Calculated properties

Task: estimate the r²SCAN result for Ti(Ga) in zinc blende gallium monophosphide (F4̄3m).
Answer: Ti–P nearest-neighbour bond length for charge +1 2.40 Å, displacement of Ti from the lattice site in charge state +1 0.09 Å, Ti–P nearest-neighbour bond length for charge 0 2.41 Å, displacement of Ti from the lattice site in charge state 0 0.08 Å, Ti–P nearest-neighbour bond length for charge -1 2.41 Å and displacement of Ti from the lattice site in charge state -1 0.03 Å

Task: estimate the HSE06 result for interstitial Ti in In4AsP3 (P-43m) (an ordered alloy).
Answer: Ti–P nearest-neighbour bond length for charge +4 2.41 Å, Ti–P nearest-neighbour bond length for charge +3 2.45 Å and Ti–P nearest-neighbour bond length for charge +2 2.50 Å